First-principles data

At the HSE06 level, a manganese atom occupying an indium lattice site (Mn(In)) in zincblende InP (charge -1, spin 5/2, about Td symmetry, nucleus: In with 4 P at 2.54 to 2.57 Å, 4.14 Å from the atom with the most spin, mean of 12 alike) (remark: the isotropic part lacks core polarization) shows a principal ¹¹⁵In hyperfine value (smallest in size) of 18.6 MHz, a principal ¹¹⁵In hyperfine value (middle in size) of 18.8 MHz and a principal ¹¹⁵In hyperfine value (largest in size) of 21.1 MHz.
At the HSE06 level, an indium atom occupying a zirconium lattice site (In(Zr)) in monoclinic ZrO2 [P2_1/c, monoclinic] (charge +1, spin 1, about C1 symmetry, nucleus: In with 6 O at 2.08 to 2.34 Å, part of the defect, 2.21 Å from the atom with the most spin) (remark: a lower, rearranged state exists; the isotropic part lacks core polarization) shows a principal ¹¹⁵In hyperfine value (smallest in size) of -99.2 MHz, a principal ¹¹⁵In hyperfine value (middle in size) of -103 MHz and a principal ¹¹⁵In hyperfine value (largest in size) of -105 MHz.
According to HSE06, N on O's site next to Ti on In's site in bixbyite In2O3 [Ia-3] (charge +1, spin 1/2, on the In site with 6 O at a mean 2.19 Å, about C1 symmetry, nucleus: In with 6 O at 2.11 to 2.27 Å, 4.18 Å from the atom with the most spin) (remark: this charge is never the stable one; the isotropic part lacks core polarization) has a principal ¹¹⁵In hyperfine value (smallest in size) of -13.0 MHz, a principal ¹¹⁵In hyperfine value (middle in size) of -15.7 MHz and a principal ¹¹⁵In hyperfine value (largest in size) of -16.0 MHz.
According to HSE06, a lithium atom occupying a zinc lattice site complexed with a fluorine interstitial (Li(Zn)–F(i)) in ZnGaInO4 [P2/m, monoclinic] (Ga and Zn ordered in rows, charge -1, spin 1/2, about C1 symmetry, nucleus: In with 6 O at 2.14 to 2.23 Å, 5.04 Å from the atom with the most spin) (remark: the isotropic part lacks core polarization) has a principal ¹¹⁵In hyperfine value (smallest in size) of -3.64 MHz, a principal ¹¹⁵In hyperfine value (middle in size) of -4.11 MHz and a principal ¹¹⁵In hyperfine value (largest in size) of -4.17 MHz.